Calculated properties

diamond-cubic Ge(111), 13.1 Å film with H-terminated surfaces | SevenNet-l3i5 (machine-learned potential) | E_surf with the bulk solid and H2 molecules as reference states: 0.347 J/m2
2H-SiC (P63mc), (10-10) surface, 5.3 Å film, hydrogen-capped | PBE (remark: doubtful: it includes the strain energy of another functional's geometry) | E_surf with the bulk solid and H2 molecules as reference states: -0.069 J/m2
SiGe(11-20) (P3m1, No. 156), 7.9 Å film with H-terminated surfaces | r2SCAN | E_surf with the bulk solid and H2 molecules as reference states: 0.214 J/m2
SnGe (P63mc), (10-10) surface, 11.2 Å film, hydrogen-capped | LDA (remark: doubtful: it includes the strain energy of another functional's geometry) | E_surf with the bulk solid and H2 molecules as reference states: 0.339 J/m2
Si-XII(10-10), 3.4 Å film with H-terminated surfaces | PBE | E_surf with the bulk solid and H2 molecules as reference states: 0.026 J/m2
α-Sn(110), 11.7 Å film with H-terminated surfaces | PBE | E_surf with the bulk solid and H2 molecules as reference states: 0.454 J/m2